Computed values

According to r2SCAN+rVV10, a vacuum-separated Hf0.5Zr0.5O2 (101) slab containing 8 cation planes and constructed from the non-centrosymmetric orthorhombic structure (space group Pca2_1) (4 H2O adsorbed per side and 1 H⁺ moved to the negative side from the positive side for every 37 Å², alternately stacked Hf and Zr planes, polar direction parallel to c) (remark: not checked against measurements) has a polar displacement in the film's middle as a share of the bulk's (along the bulk's direction) of 107 %, a polar displacement of the cations relative to the anions in the film's middle (in-plane magnitude) of 0.217 Å and a polar displacement of the cations relative to the anions in the film's middle (toward the positive face) of 0.218 Å.